{"compound": "hafnium oxide (HfO2)", "space_group": "#29", "system": "H(i)-F(O) associate, charge -1, spin 1/2, on the O site with 3 Hf at a mean 2.10 Å, about C1 symmetry, nucleus: O with 3 Hf at 2.04 to 2.14 Å and 1 H at 2.31 Å, 2.14 Å from the atom with the most spin", "method": "r2SCAN on HSE06 geometries", "remark": "this charge is never the stable one; the electron may be partly the host's own; in a test radical the isotropic part was over 25% off the all-electron value", "isotropic ¹⁷O hyperfine coupling a [MHz]": -18.8, "axial ¹⁷O hyperfine coupling b (A∥ = a + 2b) [MHz]": -5.83}